Calculated properties

[PBEsol on r2SCAN geometries] MoP (molybdenum phosphide) (space group #187), vacancy-mediated ruthenium diffusion, on Mo's site, paired with a vacancy of Mo, rich limits set by the pure elements or spontaneous vacancies, ignoring other compounds (remark: the same calculation in r2SCAN missed its lab check; a structure wasn't relaxed in its final electronic state; a saddle isn't fully relaxed; diffusion in real samples may be far faster): activation energy of diffusion with equilibrium vacancies (Mo-rich) = 6.31 eV, activation energy of diffusion with equilibrium vacancies (P-rich) = 4.79 eV
[PBEsol on r2SCAN geometries] TiSi2 (space group Fddd), Au migration by the vacancy mechanism, on Si's site, paired with a vacancy of Si, axes a < b < c, rich limits set by the pure elements or spontaneous vacancies, ignoring other compounds (remark: the same calculation in r2SCAN missed its lab check; diffusion in real samples may be far faster): activation energy of diffusion with equilibrium vacancies (Ti-rich) = 2.36 eV, activation energy of diffusion with equilibrium vacancies (Si-rich) = 3.36 eV
[PBEsol on r2SCAN geometries] Al3Sc (scandium trialuminide) (space group #221), vacancy-mediated silicon diffusion, on Al's site, paired with a vacancy of Al, rich limits set by the pure elements or spontaneous vacancies, ignoring other compounds (remark: the same calculation in r2SCAN missed its lab check; diffusion in real samples may be far faster): activation energy of diffusion with equilibrium vacancies (Al-rich) = 2.47 eV, activation energy of diffusion with equilibrium vacancies (Sc-rich) = 1.84 eV
[PBEsol on r2SCAN geometries] Ru (space group P63/mmc), Si migration by the vacancy mechanism, on Ru's site, paired with a vacancy of Ru (remark: the same calculation in r2SCAN missed its lab check on differences between solutes): activation energy of diffusion with equilibrium vacancies = 4.56 eV, activation energy of diffusion at a fixed vacancy concentration = 1.52 eV
[RPBE on r2SCAN geometries] NiAl (nickel monoaluminide) (space group #221), vacancy-mediated palladium diffusion, on Al's site, paired with a vacancy of Al, rich limits set by the pure elements or spontaneous vacancies, ignoring other compounds (remark: the same calculation in r2SCAN missed its lab check; an upper bound; diffusion in real samples may be far faster): activation energy of diffusion with equilibrium vacancies (Ni-rich) = 2.53 eV, activation energy of diffusion with equilibrium vacancies (Al-rich) = 3.57 eV
[r2SCAN meta-GGA] HfN (hafnium nitride) (space group #225), vacancy-mediated gold diffusion, on Hf's site, paired with a vacancy of Hf, rich limits set by the pure elements or spontaneous vacancies, ignoring other compounds (remark: this method missed its lab check; diffusion in real samples may be far faster): activation energy of diffusion with equilibrium vacancies (Hf-rich) = 4.09 eV, activation energy of diffusion with equilibrium vacancies (N-rich) = 3.20 eV
[RPBE on r2SCAN geometries] CuAl2 (copper dialuminide) (space group #140), vacancy-mediated ruthenium diffusion, on Al's site, paired with a vacancy of Al, rich limits set by the pure elements or spontaneous vacancies, ignoring other compounds (remark: the same calculation in r2SCAN missed its lab check; an upper bound; diffusion in real samples may be far faster): activation energy of diffusion with equilibrium vacancies (Cu-rich) = 1.75 eV, activation energy of diffusion with equilibrium vacancies (Al-rich) = 1.98 eV
[PBEsol on r2SCAN geometries] Rh (space group Fm-3m), Al migration by the vacancy mechanism, on Rh's site, paired with a vacancy of Rh (remark: the same calculation in r2SCAN missed its lab check on differences between solutes): activation energy of diffusion with equilibrium vacancies = 3.94 eV, activation energy of diffusion at a fixed vacancy concentration = 1.77 eV
[RPBE on r2SCAN geometries] Zr (space group P63/mmc), Al migration by the vacancy mechanism, on Zr's site, paired with a vacancy of Zr (remark: the same calculation in r2SCAN missed its lab check on differences between solutes): activation energy of diffusion with equilibrium vacancies = 3.08 eV, activation energy of diffusion at a fixed vacancy concentration = 1.03 eV
[r2SCAN meta-GGA] WC (tungsten carbide) (space group #187), vacancy-mediated silver diffusion, on C's site, paired with a vacancy of C, rich limits set by the pure elements or spontaneous vacancies, ignoring other compounds (remark: this method missed its lab check; an upper bound; diffusion in real samples may be far faster): activation energy of diffusion with equilibrium vacancies (W-rich) = 5.23 eV, activation energy of diffusion with equilibrium vacancies (C-rich) = 5.69 eV
[RPBE on r2SCAN geometries] V2N (space group P-31m), Ru migration by the vacancy mechanism, on V's site, paired with a vacancy of V, rich limits set by the pure elements or spontaneous vacancies, ignoring other compounds (remark: the same calculation in r2SCAN missed its lab check; a lower path may be missing; diffusion in real samples may be far faster): activation energy of diffusion with equilibrium vacancies (V-rich) = 4.66 eV, activation energy of diffusion with equilibrium vacancies (N-rich) = 3.39 eV
[PBEsol on r2SCAN geometries] intermetallic RuTi (space group #221), vacancy-mediated molybdenum diffusion, on Ti's site, paired with a vacancy of Ti, rich limits set by the pure elements or spontaneous vacancies, ignoring other compounds (remark: the same calculation in r2SCAN missed its lab check; diffusion in real samples may be far faster): activation energy of diffusion with equilibrium vacancies (Ru-rich) = 5.22 eV, activation energy of diffusion with equilibrium vacancies (Ti-rich) = 6.73 eV